Simulation summary

the gas-phase reaction In(OiPr) → InH + Me2CO / transition-state theory on PBE0-D3(BJ)//ωB97M-V (remark: not checked against measurements; the saddle lies below the separated products) / log10 of the high-pressure rate constant in s⁻¹ (200 °C): 0.2 / log10 of the high-pressure rate constant in s⁻¹ (300 °C): 2.5
reconstructed bare β-Si3N4(0001), one impact of a neutral 25 eV Cl atom, perpendicular incidence, aimed at a spot 0.1 Å from the uppermost Si, trajectory missing an Si 0.6 Å below the top by 0.10 Å and an N at the top by 1.66 Å, substrate temperature 0 K / r²SCAN (remark: not checked against measurements; one trajectory, not a mean) / lasting energy change (of the relaxed slab holding the Cl and whatever left it, at rest, over the untouched slab and the free projectile): -1.12 eV
a free-standing (010) film of 6 cation layers cut from antipolar orthorhombic (Pbca) Hf0.5Zr0.5O2, indexed on a 10.0 × 5.2 × 5.1 Å cell, Hf and Zr in alternate planes, with 2 × (O replaced by 2 F) on each face per 51 Å² cell / LDA on r2SCAN+rVV10 geometries (remark: not checked against measurements; the bare film is only metastable) / energy change from the bare film (per O replaced by 2 F, taking up HF and giving off H2O, negative if favorable): -3.015 eV
monoclinic HfO2 [P21/c, no. 14], Si(Hf)-Cu(i) complex, charge +2, spin 1/2, about C1 symmetry, nucleus: Cu with 5 O at 1.91 to 2.24 Å, 1 Si at 2.52 Å and 1 Hf at 2.74 Å, part of the defect and with the most spin / PBEsol on HSE06 geometries (remark: transition-metal guests' couplings missed their lab check; the orbital term is left out, and may be large) / axial ⁶³Cu hyperfine coupling b (A∥ = a + 2b): -209 MHz
α-cristobalite SiO2(101) with 4.9 single silanols per nm², reaction O-CrO2Cl* + H2O → O-CrO2(OH)* + HCl (co-reactant's ligand exchange; following O-H* + CrO2Cl2 → O-CrO2Cl* + HCl; the grafted Cr is bonded to one O of the surface), 1.63 nm² cell / transition-state theory on r2SCAN+rVV10 (remark: this method missed its lab check on barriers; the products lie above the transition state) / log10 of the rate constant of crossing the barrier in s⁻¹ (from the adsorbed state, 300 °C): 6.3 / log10 of the rate constant of crossing the barrier in s⁻¹ (from the adsorbed state, 400 °C): 7.4
2H-stacked MoTe2 (P63/mmc) in which titanium substitutes for 4.17% of the molybdenum atoms (impurity density 5.4×10²⁰ cm⁻³), bulk layered crystal, periodic neutral dopants, undoped r2SCAN+rVV10 lattice, site symmetry mm2, no SOC / LAK on r2SCAN+rVV10 geometries (remark: not checked against measurements; another form is close in energy, and other methods may prefer it; one dopant per cell can't show mixed charge states) / number of free carriers per dopant in the host's bands: 0.00
Ti5Si3 [P63/mcm, no. 193], vacancy-assisted niobium migration, replacing titanium, with a titanium-site vacancy as its partner / r²SCAN (remark: not checked against measurements; activation energies built on it missed their lab check) / migration barrier (along [001]): 3.18 eV / upper bound on the migration barrier (in all three dimensions): 3.78 eV / top of the highest hop in which the guest moves (above the lowest guest-vacancy pair): 2.05 eV
breaking of the Si-O bond of Si(NH2)3-OSiH3 by HF together with H3PO4 in water (silicon oxynitride cluster model), 1 M pre-complexed etchant, +3 explicit H2O, associative route / r2SCAN-D4/SMD//B3LYP-D4 (remark: this method missed its lab check) / Gibbs energy of the reactant complex relative to the separated reactants (25 °C): -15.3 kJ/mol / Gibbs energy of the first transition state relative to the separated reactants (Si-F forms and H transfer, 25 °C): -10.3 kJ/mol / Gibbs energy of the first intermediate relative to the separated reactants (adduct, 25 °C): -68.3 kJ/mol / Gibbs energy of the second transition state relative to the separated reactants (H transfer, 25 °C): -69.7 kJ/mol / Gibbs energy of the second intermediate relative to the separated reactants (adduct, 25 °C): -88.6 kJ/mol / Gibbs energy of the third intermediate relative to the separated reactants (adduct, 25 °C): -68.8 kJ/mol
zinc-blende GaP, Hg(Ga), minimum-energy configuration at every charge state / HSE06 (remark: not checked against measurements) / relaxation volume (charge 0): 8.5 Å³ / slope of the formation energy with tensile biaxial strain in the (001) plane (charge 0): -53 meV/% / slope of the formation energy with tensile strain under uniaxial stress along [110] (charge 0, minimum over orientations): -48 meV/% / slope of the formation energy with tensile strain under uniaxial stress along [110] (charge 0, maximum over orientations): -4 meV/%
surface reaction SiICH3* → CH3* + SiI* on the Si termination of HfSi(210) indexed with b < c < a / rev-vdW-DF2 / C-Si distance in the transition state (breaking bond): 2.71 Å / magnitude of the transition state's imaginary frequency (rigid slab): 151 cm-1 / net Bader charge on the adsorbate in the transition state: -0.78 e / zero-point correction to the forward barrier: -0.08 eV
zinc-blende GaAs [F-43m, no. 216], N(As)-Si(Ga) complex, charge -1, Cs symmetry, atom: the defect's Si, with 1 N, 1 Ga and 2 As as neighbours / r²SCAN / on-site force constant (stiffest axis, with all other atoms held): 23.0 eV/Å² / on-site force constant (middle axis, with all other atoms held): 8.66 eV/Å² / on-site force constant (softest axis, with all other atoms held): 7.62 eV/Å²
amorphous Al2O3 surface with F at an areal density of 7.2 atoms/nm², surface Al atom (bonded to 4 O and F, and to F of the adsorbate; 3.2 Å below the adsorbate-free surface's top heavy atom) beside reacted F2 (split into 2 × F (on Al)), coverage = 0.90/nm2 / r2SCAN ΔSCF on r2SCAN+rVV10 geometries (remark: its lab check passed, but had no case like this; one small patch, and a learned potential made the glass; the surface is metastable, as it has a lower form; other products may be lower) / core-level Al 2p3/2 binding-energy shift (relative to the substrate's own line): -0.21 eV / initial-state part of the Al 2p3/2 shift (relative to the substrate's own line): -0.37 eV / final-state (screening) part of the Al 2p3/2 shift (relative to the substrate's own line): 0.16 eV
H at an interstitial site in amorphous In-Ga-Zn oxide (In:Ga:Zn = 1:4:1 at. ratio), sample #8, 174 atoms / HISS (remark: a learned potential made the glass; the activation energy is too high, to judge by measurements) / long-range migration barrier from the deepest site (charge +1): 1.58 eV
the aqueous equilibrium [Bi(C5H7O2)(H2O)6]²⁺ ⇌ [Bi(C5H7O2)(OH)(H2O)2]⁺ + 3 H2O + H⁺, ligand, in any protonation state: acetylacetonate / r2SCAN-D4/SMD//B3LYP-D4 with 12 explicit outer waters (remark: the same calculation in ωB97M-V/SMD missed its lab check; the method's mean absolute error on like measurements is 2.6 log units) / pKa at 25 °C: 1.3
free-standing (010) slab of polar orthorhombic (Pca21) ZrO2 with 6 cation layers, polar c axis, 1 O replaced with Cl (2 Cl per O) on each face of a 27 Å² surface cell / r2SCAN+rVV10 (remark: not checked against measurements; the bare film is only metastable) / energy change from the bare film (per O replaced by 2 Cl, taking up HCl and giving off H2O, negative if favorable): -1.726 eV / change in ionisation energy from the bare film (from the bulk band edge, mean of both faces): 1.26 eV
amorphous gallium-zinc oxide (1:1 Ga:Zn), Zn atom (bonded to 4 O at 1.87 to 2.03 Å), non-defective cell, melt-quench realization 6 / HSE06 on r2SCAN geometries (remark: such values missed their lab check; a learned potential made the glass) / quadrupole coupling C_Q of ⁶⁷Zn: -24.1 MHz
amorphous Ga2O3, Ga atom (bonded to 4 O; 3.17 Å from the defect) at an O vacancy (charge 0; the missing O was bonded to 3 Ga; nearest metals Ga at 1.5 Å, Ga at 1.6 Å, Ga at 2.1 Å, Ga at 3.2 Å and Ga at 3.4 Å) / LAK on r2SCAN geometries (remark: such values missed their lab check; a learned potential made the glass) / quadrupole coupling C_Q of ⁷¹Ga: 26.5 MHz
rutile GeO2, Ru(Ge), N↑ − N↓ equivalent to 2 μB at q = 0 and 1 μB at q = -1 / HISS (remark: such values missed their lab check) / vertical emission energy if radiative (electron capture at charge 0): 0.90 eV / vertical photoionization energy (electron release from charge -1): 2.54 eV / vertical emission energy if radiative (hole capture at charge -1): 2.50 eV / vertical photoionization energy (hole release from charge 0): 4.14 eV
an O vacancy holding one H in amorphous In-Sc oxide (In:Sc = 5:1), mean over sites, Fermi level at the conduction band minimum, against ½O2 and ½H2 / DD-PBE0 (remark: a learned potential made the glass; not checked against measurements; some of its traps are shallow in r2SCAN, and may ionise in a larger cell; at some sites another trap is over 1 eV lower) / formation energy (charge -1): 4.57 eV
amorphous indium-zinc oxide (2:1 In:Zn), O atom (neighbours Zn at 2.05 Å (which has 5 O), In at 2.07 Å (5 O), In at 2.20 Å (5 O), In at 2.38 Å (6 O); 3.78 Å from the defect) at an O vacancy (charge 0; the missing O was bonded to 3 In and 1 Zn; nearest metals Zn at 1.8 Å, In at 1.8 Å, In at 2.5 Å, In at 2.7 Å and Zn at 3.8 Å) / LAK on r2SCAN geometries (remark: such values missed their lab check; a learned potential made the glass) / quadrupole coupling C_Q of ¹⁷O: 4.08 MHz / field-gradient asymmetry η: 0.51
TaN [P-62m, no. 189], rhenium interstitial migration / r²SCAN / Bader charge of Re (at the transition state): -0.12 e / magnetic moment of Re (at the transition state): 0 μB / relaxation volume (at the transition state): 22.3 Å³ / shortest Re-N distance (at the transition state): 1.99 Å / shortest Re-Ta distance (at the transition state): 2.21 Å
Cl-modified Si(100) (10.2 Cl nm⁻² added to the bare p(2×2) buckled-dimer reconstruction), one impact of a neutral 25 eV Xe atom, normal incidence at 0 K, aimed 0.1 Å off the highest Si, the path missing an Cl 1.0 Å above the top by 1.85 Å and a top-level Si by 0.10 Å, when the force on the projectile is largest / PBEsol on r2SCAN geometries (remark: not checked against measurements; one trajectory, not a mean) / potential energy (relative to the slab at rest and the projectile far away): 8.95 eV
CH3CHOH adsorbed on Ru(0001) precovered with 1,5-cyclooctadiene at 1.3 molecules per nm², 1.59 nm² cell, cod: 1,5-cyclooctadiene / rev-vdW-DF2 / shortest bond from adsorbate C to surface Ru: 2.16 Å / shortest bond from adsorbate O to surface Ru: 2.23 Å / longest C-H bond length within the adsorbate: 1.11 Å / C-C bond length within the adsorbate: 1.52 Å / C-O bond length within the adsorbate: 1.49 Å / O-H bond length within the adsorbate: 0.98 Å
amorphous Si2N2O with 1.7 NH2, 3.4 OH and 3.4 NH per nm², etch step (*NH)2(*O)SiF + HF(g) → (*NH)(*O)SiF2 + *NH2 (HF breaking the Si-N back bond, with a neighbouring group of the surface as the proton's relay), at a site where one Si atom starts bonded to F at 1.59, O at 1.64, N at 1.69, N at 1.71 Å, 1.18 nm² cell / r2SCAN+rVV10 (remark: not checked against measurements; one patch of a glass that a learned potential made; one site of one small amorphous model; the surface is metastable, as it has a lower form) / adsorption energy before reaction (negative if bound): -0.97 eV
(110)-oriented germanium in which every top surface atom carries one F atom, etch step (*Ge)(*GeF)GeF2 + HCl(g) → (*Ge)GeClF2 + *GeHF (HCl breaking the Ge-Ge chain bond; once the site has reacted with 1 F2), supercell cross-section 1.36 nm² / r2SCAN+rVV10 / Ge-Cl distance at the transition state (a bond that the reaction forms): 2.47 Å / Ge-H distance at the transition state (a bond that the reaction forms): 2.18 Å / Cl-H distance at the transition state (a bond that the reaction breaks): 1.36 Å / Ge-Ge distance at the transition state (a bond that the reaction breaks): 3.33 Å
shorted PbTiO3-based FeCAP (P4mm phase, (001) orientation) with Cu(001) electrodes, TiO2-terminated bottom, PbO-terminated top, 16 cation monolayers, fcc Cu electrodes strained to match the film, abrupt single-domain supercell, polarization pointing toward the top electrode / RPBE on r2SCAN+rVV10 geometries (remark: not checked against measurements; the electrode is strained by up to 8.7%; a band edge is near the Fermi level in r2SCAN+rVV10, so carriers may spill into the film) / out-of-plane electric field in the film (negative if it opposes the polarization): -2.3 MV/cm
ScAl3 [Pm-3m, no. 221], Ni randomly substituted for Al, concentration 16% on the aluminum sublattice, 12.0 per 100 sites overall / PBEsol / root-mean-square displacement of the atoms from their lattice sites: 0.13 Å / largest principal strain against the perfect crystal at equal volume (in any cell, uncertain by up to 2 points): 0.3 %
anatase-based superlattice with TiO2 and ZrO2 layers parallel to the (001) plane, (5/1) cation-plane superlattice, fully relaxed to zero stress, SG C2, a ≤ b in the undistorted anatase setting / PBEsol on r2SCAN+rVV10 geometries (remark: not checked against measurements) / mean Born effective charge of Ti along a: 6.55 e / mean Born effective charge of Ti along b: 6.55 e / mean Born effective charge of Ti along c: 5.44 e / mean Born effective charge of Zr along a: 5.29 e / mean Born effective charge of Zr along b: 5.29 e / mean Born effective charge of Zr along c: 6.05 e
amorphous indium-gallium oxide (1:2 In:Ga), Ga atom (neighbours O at 1.84, 1.95, 1.99 and 2.02 Å; H at 1.71 Å; nearest metal Ga at 2.97 Å; 1.71 Å from the defect) at an O vacancy holding one H (charge +1; as H on metal; the missing O was bonded to 3 In and 1 Ga; nearest metals Ga at 1.9 Å, In at 2.1 Å, In at 2.3 Å, In at 2.7 Å and In at 3.6 Å) / HSE06 on r2SCAN geometries (remark: such values missed their lab check; a learned potential made the glass) / quadrupole coupling C_Q of ⁷¹Ga: -8.0 MHz / field-gradient asymmetry η: 0.55
CHC(C)NH on the Co/Si-terminated (110) surface of CoSi2 / rev-vdW-DF2 / C-N bond length within the adsorbate: 1.48 Å / N-H bond length within the adsorbate: 1.03 Å
oxygen interstitial near the heterointerface of an amorphous SiO2 film on amorphous InGaZnO4, 4.7 Å into the amorphous InGaZnO4 layer from interface #1, charge-+2 geometry bonded to 1 Ga + 1 In + 1 O, charge--2 geometry bonded to 2 Ga + 2 In / HSE06 (remark: one site in one model; the defect moves or rebonds away from this site) / net spin moment (charge state 0): 0.00 μB / length of the O atom's shortest bond, to Ga (charge state 0): 1.809 Å / intrinsic atomic orbital (IAO) charge of the O atom (charge state 0): -0.95 e
Al2O3 on arsenic-terminated (001) GaAs, Al atom (bonded to 4 O at 1.79 to 1.91 Å and 1 Cl at 2.32 Å; bonded to the added Cl; 2.1 Å into the amorphous Al2O3 from the interface) at an As dangling bond (backed by two Ga) with added Cl (charge 0; 0.5 Å into the GaAs from the interface) in a stack / HSE06 (remark: one small model of the interface; the passivant doesn't stay bonded at the defect; the defect has rebonded away from its first site) / intrinsic-atomic-orbital (IAO) charge of Al (ground state): 1.21 e